First-principles data

1. amorphous HfO2 with 6.7×10¹⁴ OH/cm², bis(tert-butylimido)bis(dimethylamido)molybdenum adsorbed, 2.39 nm² of surface per supercell: HSE06-D3(BJ)//r2SCAN+rVV10 (remark: not checked against measurements; one patch of a glass that a learned potential made) molecular adsorption energy (negative if bound) -1.81 eV
2. bare TiN(100) slab, dicarbonyl(cyclopentadienyl)(ethyl)ruthenium adsorbed on a full inhibitor layer of aniline (bound by aniline → C6H6N* + ½ H2; 4.5 per nm²), less one molecule per cell,, 1.78 nm² of surface per supercell: r2SCAN+rVV10 (remark: not checked against measurements) molecular adsorption energy (negative if bound) -0.88 eV
3. SiOCH model surface of methylated a-SiO2 (2.8 Si-CH3/nm², 1.4 OH/nm²), triisobutylaluminium adsorbed on a full inhibitor layer of (dimethylamino)trimethylsilane (bound by SiMe3(NMe2) + H* → SiC3H9* + C2H7N; 0.7 per nm²), 1.45 nm² of surface per supercell: optB88-vdW//r2SCAN+rVV10 (remark: not checked against measurements; one patch of a glass that a learned potential made; the slab may have a lower form) molecular adsorption energy (negative if bound) -1.21 eV
4. bare Ru(0001) slab, HfCl4 adsorbed on a full inhibitor layer of ethanol (bound by EtOH → C2H5O* + ½ H2; 5.7 per nm²), 1.57 nm² of surface per supercell: optB88-vdW//r2SCAN+rVV10 (remark: not checked against measurements; it binds more strongly between the inhibitors) molecular adsorption energy (negative if bound) -0.47 eV
5. bare Cu(111) slab, H2O adsorbed on a full inhibitor layer of 1,2,4-triazole (bound by triazole → C2H2N3* + ½ H2; 5.4 per nm²), 1.48 nm² of surface per supercell: optB88-vdW//r2SCAN+rVV10 (remark: r2SCAN+rVV10 missed its lab check on layers' densities and losses; includes a rearrangement of the surface) molecular adsorption energy (negative if bound) -0.20 eV
6. 0.50 ML O/W(110) in the (2×1) phase (3-fold hollow sites), bis(cyclopentadienyl)ruthenium adsorbed, 1.13 nm² of surface per supercell: optB88-vdW//r2SCAN+rVV10 (remark: not checked against measurements) molecular adsorption energy (negative if bound) -0.76 eV
7. bare Mo(110) slab, H2O adsorbed on a full inhibitor layer of pyridine (bound by pyridine → C5H4N* + ½ H2; 4.6 per nm²), 1.54 nm² of surface per supercell: r2SCAN+rVV10 (remark: this method missed its lab check on layers' densities and losses) molecular adsorption energy (negative if bound) -0.35 eV
8. amorphous Al2O3 with 7.2×10¹⁴ OH/cm², MoOF4 adsorbed on a full inhibitor layer of acetylacetone (enol) (bound by Hacac + OH* → C5H7O2* + H2O; 3.6 per nm²), 1.11 nm² of surface per supercell: r2SCAN+rVV10 (remark: not checked against measurements; one patch of a glass that a learned potential made; the slab has a lower form) molecular adsorption energy (negative if bound) -0.69 eV